SiOCH model surface of methylated a-SiO$_2$ (2.8 Si-CH$_3$/nm², 1.4 OH/nm²), reaction [C4H12NSi]* + Ru(dmbd)(CO)3 → [C4H12NSi]Ru(dmbd)(CO)2* + CO (Ru(dmbd)(CO)3 = tricarbonyl(2,3-dimethylbutadiene)ruthenium) at a full inhibitor layer of bis(dimethylamino)dimethylsilane (bound by SiMe2(NMe2)2 + H* → SiC4H12N* + C2H7N; 0.7 per nm²), 1.45 nm² cell, gas at 10 Pa
functional: transition-state theory on HSE06-D3(BJ)//r2SCAN+rVV10
remark: not checked against measurements; an unconfirmed saddle; one patch of a glass that a learned potential made; the slab may have a lower form; with estimated vibrations
Arrhenius activation energy of the reaction from the adsorbed state (250 °C): 1.90 eV
log10 of the rate constant of the reaction from the adsorbed state in s⁻¹ (250 °C): -6.4
log10 of the reverse rate constant in s⁻¹ (250 °C): 6.5
log10 of the reaction probability per collision (250 °C): -19.5

β-Si3N4(0001) with 6.0 OH and 6.0 NH per nm², reaction O-H* + HfCp2Me2 → O-Hf(C5H5)2Me* + CH4 (HfCp2Me2 = bis(cyclopentadienyl)dimethylhafnium), 1.50 nm² cell, gas at 10 Pa
functional: transition-state theory on r2SCAN+rVV10
remark: this method missed its lab check on sticking probabilities; the slab has a lower form
Arrhenius activation energy of the reaction from the adsorbed state (250 °C): 0.36 eV
log10 of the prefactor of the reaction from the adsorbed state in s⁻¹ (250 °C): 12.0
log10 of the rate constant of the reaction from the adsorbed state in s⁻¹ (250 °C): 8.5
log10 of the reverse rate constant in s⁻¹ (250 °C): -10.8
log10 of the reaction probability per collision (250 °C): -3.6